Formula; Symmetry; System; Theory; Paramagnetic-phase gap from DMFT optics [eV]; DMFT reflectance at 633 nm [%]; DMFT-calculated linear absorption coefficient for 633 nm light [per μm]; Photon energy at which an insulator's DMFT absorption coefficient reaches 5 μm⁻¹ [eV]; Solar-weighted absorptance of the 200-nm-thick insulator film from dynamical mean-field theory [%]
rhombohedral BaPbMnTiO₆; R3m; double counting: following, bands: pbesol, kelvin: 600, wavelength: 633; PBEsol+DMFT at 600 K with no U on the anions; 1.5; 30; 5.7; 1.9; 41
monoclinic Nb₃V₃O₈; P2/m; double counting: following, bands: r2scan, kelvin: 600, wavelength: 633; r2SCAN+DMFT at 600 K with no U on the anions; 1.2; 34; 23.0; 1.4; 70